SG4 run on trigonal Mg3Cd2ZnSe6 (space group P3m1, #156) finished: volume = 26.2 Å³/atom
PET-OMAD-S (machine-learned potential) run on NiPdAuZn3 (space group I4/mmm), +0.75% biaxial strain in the (110) plane finished: energy relative to the unstrained cell = 0.895 meV/atom, mean in-plane stress, positive in tension = 1.473 GPa
r2SCAN run on orthorhombic CrMnSb2O8 (space group Cmmm, #65), +1.5% shear deformation between [010] and [100] finished: mean distance to the nearest neighbour = 1.974 Å, shortest distance from Sb to its first shell of neighbours = 1.973 Å, longest distance from Sb to its first shell of neighbours = 2.016 Å
PET-MAD-S 1.6 (machine-learned potential) run on orthorhombic Ta3W2Mo3 (space group Imm2, #44), (010) in-plane biaxial strain of +1% finished: volume = 16.8 Å³/atom